First-principles data

| Compound | Space group | Theory | Theoretical band gap [eV] |
|---|---|---|---|
| Rb3PtP2 | C2/c, #15 | r²SCAN+rVV10 | 0.00 |
| Cs3(NH3)4F3 | I-43d, #220 | HSE | 6.68 |
| RbTl2Ga3F12 | R-3m | HSE | 6.35 |
| Ba4ScNb3O12 | Im-3m, #229 | HSE | 0.00 |
| Li2AgAl | F-43m | r²SCAN | 0.00 |
| Sr6Ag3Fe5O10Se4 | C222, #21 | r²SCAN | 0.00 |
| Nb4NiC2 | Cmcm, #63 | r²SCAN | 0.00 |
| Li2ScPaS4 | P2/m | HSE | 0.00 |
| LaAg2BiS4 | P2/m, #10 | HSE | 1.29 |
| Rb3CuO3 | P-1, #2 | HSE | 2.67 |
| YCuMnTe3 | Cmcm, #63 | r²SCAN+rVV10 | 0.37 |
| Bi4MnSe7 | C2/m, #12 | HSE | 1.27 |
| Sr3Pd7Al2 | R-3m, #166 | r²SCAN | 0.00 |
| Y2ScIn3Se6 | C2/m | r²SCAN+rVV10 | 0.65 |
| Ti3Ni4Bi2Sb2 | I-42m | HSE | 0.68 |
| IrVO5 | C2/c | HSE | 1.25 |
| Ca4RuN4 | P-1, #2 | HSE | 0.87 |
| Mg2Cu3Ge | R-3m, #166 | r²SCAN | 0.00 |
| Co3Mn2Cr3O16 | Cm, #8 | HSE | 2.03 |
| C3H8ON2 | Fdd2 | HSE | 5.87 |
| Na4BeCl6 | Cc, #9 | HSE | 6.53 |
| CsScP2Se7 | C2, #5 | HSE | 2.18 |
| CsIn5S8 | C2/m | HSE | 2.32 |
| BaRhPuO6 | P-31c, #163 | HSE | 1.76 |